Simulation summary

Within r²SCAN with spin–orbit coupling, Mo2ScO7F (P2/c) is found to have a hole-band spin splitting of 0.00 meV, a spin-splitting parameter α of the valence band of 0.00 eV Å, a conduction-band spin splitting Δ_c of 0.00 meV and a spin-splitting coefficient α_CB of 0.00 eV Å.
C24H24B2O6 (P-1) was studied in r²SCAN with spin–orbit coupling, where its hole-band spin splitting equals 0.00 meV, its spin-splitting parameter α of the valence band equals 0.00 eV Å, its conduction-band spin splitting Δ_c equals 0.00 meV and its spin-splitting coefficient α_CB equals 0.00 eV Å.
Pb2In2Si2O9 (Pna21) was studied in r²SCAN with spin–orbit coupling, where its hole-band spin splitting equals 0.00 meV, its conduction-band spin splitting Δ_c equals 0.00 meV and its spin-splitting coefficient α_CB equals 0.08 eV Å.
Within r²SCAN with spin–orbit coupling, C10H9N3O2S2 (P-1) is found to have a hole-band spin splitting of 0.00 meV, a spin-splitting parameter α of the valence band of 0.00 eV Å, a conduction-band spin splitting Δ_c of 0.00 meV and a spin-splitting coefficient α_CB of 0.00 eV Å.
Within r²SCAN with spin–orbit coupling, SrNaSb (P-62m) is found to have a hole-band spin splitting of 0.00 meV and a conduction-band spin splitting Δ_c of 0.00 meV.
Sn2Ba3 (P43212) was studied in r²SCAN with spin–orbit coupling, where its hole-band spin splitting equals 17 meV and its conduction-band spin splitting Δ_c equals 18 meV.
ZnGe2Br6 (C2/c) was studied in r²SCAN with spin–orbit coupling, where its hole-band spin splitting equals 0.00 meV, its spin-splitting parameter α of the valence band equals 0.00 eV Å, its conduction-band spin splitting Δ_c equals 0.00 meV and its spin-splitting coefficient α_CB equals 0.00 eV Å.
Within r²SCAN with spin–orbit coupling, RhSr4Br5 (C2/m) is found to have a hole-band spin splitting of 0.00 meV, a spin-splitting parameter α of the valence band of 0.00 eV Å, a conduction-band spin splitting Δ_c of 0.00 meV and a spin-splitting coefficient α_CB of 0.00 eV Å.
Sr4SiAs4 (P42/nmc) was studied in r²SCAN with spin–orbit coupling, where its hole-band spin splitting equals 0.00 meV, its spin-splitting parameter α of the valence band equals 0.00 eV Å, its conduction-band spin splitting Δ_c equals 0.00 meV and its spin-splitting coefficient α_CB equals 0.00 eV Å.
HfAc2P2N6 (R-3m) was studied in r²SCAN with spin–orbit coupling, where its hole-band spin splitting equals 0.00 meV, its spin-splitting parameter α of the valence band equals 0.00 eV Å, its conduction-band spin splitting Δ_c equals 0.00 meV and its spin-splitting coefficient α_CB equals 0.00 eV Å.
Within r²SCAN with spin–orbit coupling, antifluorite Rb2S (Fm-3m) is found to have a hole-band spin splitting of 0.00 meV, a spin-splitting parameter α of the valence band of 0.00 eV Å, a conduction-band spin splitting Δ_c of 0.00 meV and a spin-splitting coefficient α_CB of 0.00 eV Å.
Within r²SCAN with spin–orbit coupling, RbYSe2O6 (Pnma) is found to have a hole-band spin splitting of 0.00 meV, a spin-splitting parameter α of the valence band of 0.00 eV Å, a conduction-band spin splitting Δ_c of 0.00 meV and a spin-splitting coefficient α_CB of 0.00 eV Å.
Al2K2Sb2O7 (P-3m1) was studied in r²SCAN with spin–orbit coupling, where its hole-band spin splitting equals 0.00 meV, its spin-splitting parameter α of the valence band equals 0.00 eV Å, its conduction-band spin splitting Δ_c equals 0.00 meV and its spin-splitting coefficient α_CB equals 0.00 eV Å.
Within r²SCAN with spin–orbit coupling, In2CaF8 (C2/m) is found to have a hole-band spin splitting of 0.00 meV, a spin-splitting parameter α of the valence band of 0.00 eV Å, a conduction-band spin splitting Δ_c of 0.00 meV and a spin-splitting coefficient α_CB of 0.00 eV Å.
MgRb6S4 (P63mc) was studied in r²SCAN with spin–orbit coupling, where its hole-band spin splitting equals 0.00 meV and its conduction-band spin splitting Δ_c equals 0.00 meV.
Within r²SCAN with spin–orbit coupling, Mg2Rb2O3 (P21/c) is found to have a hole-band spin splitting of 0.00 meV, a spin-splitting parameter α of the valence band of 0.00 eV Å, a conduction-band spin splitting Δ_c of 0.00 meV and a spin-splitting coefficient α_CB of 0.00 eV Å.
Within r²SCAN with spin–orbit coupling, Rb2CuBrF6 (I4/mmm) is found to have a hole-band spin splitting of 0.00 meV, a spin-splitting parameter α of the valence band of 0.00 eV Å, a conduction-band spin splitting Δ_c of 0.00 meV and a spin-splitting coefficient α_CB of 0.00 eV Å.
ClO2NbF6 (Pmmn) was studied in r²SCAN with spin–orbit coupling, where its hole-band spin splitting equals 0.00 meV, its spin-splitting parameter α of the valence band equals 0.00 eV Å, its conduction-band spin splitting Δ_c equals 0.00 meV and its spin-splitting coefficient α_CB equals 0.00 eV Å.
In3RbS5 (P2/m) was studied in r²SCAN with spin–orbit coupling, where its hole-band spin splitting equals 0.00 meV, its spin-splitting parameter α of the valence band equals 0.00 eV Å, its conduction-band spin splitting Δ_c equals 0.00 meV and its spin-splitting coefficient α_CB equals 0.00 eV Å.
YbAtF (P4/nmm) was studied in r²SCAN with spin–orbit coupling, where its hole-band spin splitting equals 0.00 meV, its spin-splitting parameter α of the valence band equals 0.00 eV Å, its conduction-band spin splitting Δ_c equals 0.00 meV and its spin-splitting coefficient α_CB equals 0.00 eV Å.
SnIn2SrO6 (R-3) was studied in r²SCAN with spin–orbit coupling, where its hole-band spin splitting equals 0.00 meV, its spin-splitting parameter α of the valence band equals 0.00 eV Å, its conduction-band spin splitting Δ_c equals 0.00 meV and its spin-splitting coefficient α_CB equals 0.00 eV Å.
SbI2F6 (P-1) was studied in r²SCAN with spin–orbit coupling, where its hole-band spin splitting equals 0.00 meV, its spin-splitting parameter α of the valence band equals 0.00 eV Å, its conduction-band spin splitting Δ_c equals 0.00 meV and its spin-splitting coefficient α_CB equals 0.00 eV Å.
RbCs2SiF7 (Cmmm) was studied in r²SCAN with spin–orbit coupling, where its hole-band spin splitting equals 0.00 meV, its spin-splitting parameter α of the valence band equals 0.00 eV Å, its conduction-band spin splitting Δ_c equals 0.00 meV and its spin-splitting coefficient α_CB equals 0.00 eV Å.
Na3Cd2SbS6 (C2/m) was studied in r²SCAN with spin–orbit coupling, where its hole-band spin splitting equals 0.00 meV, its spin-splitting parameter α of the valence band equals 0.00 eV Å, its conduction-band spin splitting Δ_c equals 0.00 meV and its spin-splitting coefficient α_CB equals 0.00 eV Å.